Simulation summary

[r²SCAN ΔSCF on r²SCAN+rVV10 geometries] hydroxylated anatase TiO2(001) at a terminal OH coverage of 4.7 nm⁻², surface Ti atom (bonded to 4 O, and to 2 F of the adsorbate; 1.7 Å below the adsorbate-free surface's top heavy atom) beside reacted NF3 (split into NO (with O from the slab, with no bond to the surface) and 3 × F (on Ti)), adsorbate coverage of 0.78 per nm² (remark: its lab check passed, but had no case like this; the real surface's full reconstruction is left out; other products may be lower; less sure for a transition metal in a compound): Ti 2p3/2 initial-state shift vs. the substrate line = 0.24 eV
[r²SCAN ΔSCF on r²SCAN+rVV10 geometries] clean monoclinic HfO2(-111) surface, Ti atom (in C9H21O3Ti; bonded to 3 O, and to 2 O of the surface) of the adsorbed product of the step Ti(OiPr)4 → Ti(OiPr)3* + OiPr*, adsorbate coverage of 0.76 per nm² (remark: not checked against measurements; the product may have lower forms; less sure for a transition metal in a compound): initial-state part of the Ti 2p3/2 shift (relative to Ti bonded to 4 O in gaseous Ti(OiPr)4) = 1.84 eV